InGa3P2Sb2 in P3m1, +1.5% (0001) biaxial strain | PET-OMat-S (machine-learned potential) | energy relative to the unstrained structure 4.333 meV/atom | mean in-plane stress σ_∥ (positive = tensile) 1.689 GPa
Al3As2Sb in I-4m2, -4.5% (001) biaxial strain, out-of-plane dimension fixed | PBEsol | energy relative to the unstrained structure 51.29 meV/atom | mean in-plane stress σ_∥ (positive = tensile) -8.048 GPa
ordered Bi2Se0.5Te2.5 in R-3m, -0.8% strain applied along the [1-100] axis | GFN1-xTB (tight binding) | energy relative to the unstrained structure 0.170 meV/atom | tension-positive uniaxial stress -0.207 GPa
potassium niobium oxide (KNbO3) in Amm2, -0.8% (010) biaxial strain | r²SCAN | energy relative to the unstrained structure 1.794 meV/atom | mean in-plane stress σ_∥ (positive = tensile) -2.819 GPa
calcium magnesium nitride (Ca2MgN2) in C2/m, -1% (001) biaxial strain | PBEsol | energy relative to the unstrained structure 1.681 meV/atom | mean in-plane stress σ_∥ (positive = tensile) -1.611 GPa
hexagonal GaP, -0.75% (10-10) biaxial strain | optB88-vdW | energy relative to the unstrained structure 1.396 meV/atom | mean in-plane stress σ_∥ (positive = tensile) -1.335 GPa
Ba2ZnH6 in P-3m1, +2.4% biaxial strain in the (0001) plane, other dimensions held | PBEsol | energy relative to the unstrained structure 5.525 meV/atom | mean in-plane stress σ_∥ (positive = tensile) 2.747 GPa
Ge2SiC in Pmm2, -1.5% (001) biaxial strain | PBEsol (remark: doubtful: the k-mesh, or the interpolation on it, may be too coarse) | energy relative to the unstrained structure 4.148 meV/atom | mean in-plane stress σ_∥ (positive = tensile) -2.905 GPa
YClBr2 in C2/m, +0.75% (001) biaxial strain | r2SCAN+D3(BJ) | energy relative to the unstrained structure 0.460 meV/atom | mean in-plane stress σ_∥ (positive = tensile) 0.287 GPa
AgZnPO4 in I-4, +1.6% (001) biaxial strain | PBEsol | energy relative to the unstrained structure 1.036 meV/atom | mean in-plane stress σ_∥ (positive = tensile) 0.805 GPa
MgLa2SiO6 in I4/m, -2.4% (001) biaxial strain | MACE-MPA-0 (machine-learned potential) | energy relative to the unstrained structure 14.50 meV/atom | mean in-plane stress σ_∥ (positive = tensile) -8.959 GPa
Cd2SiS4 in I-42m, +3% uniaxial strain along [100], other dimensions held | PBEsol | energy relative to the unstrained structure 3.363 meV/atom | tension-positive uniaxial stress 1.490 GPa
copper indium aluminum sulfide (Cu2InAlS4) in I-42m, -3% strain applied along the [001] axis | r2SCAN+D3(BJ)-ATM | energy relative to the unstrained structure 3.000 meV/atom | tension-positive uniaxial stress -1.593 GPa
K2YO6I in Fm-3m, +1% biaxial strain in the (001) plane | r²SCAN | energy relative to the unstrained structure 2.584 meV/atom | mean in-plane stress σ_∥ (positive = tensile) 2.896 GPa
Si-III, -0.8% (001) biaxial strain | GFN1-xTB (tight binding) | energy relative to the unstrained structure 1.205 meV/atom | mean in-plane stress σ_∥ (positive = tensile) -1.239 GPa
gallium aluminum bismuth antimonide (GaAlBiSb) in Cc, under +1.5% shear between [001] and [010] | PET-OMat-S (machine-learned potential) | energy relative to the unstrained structure 0.529 meV/atom | τ_shear 0.377 GPa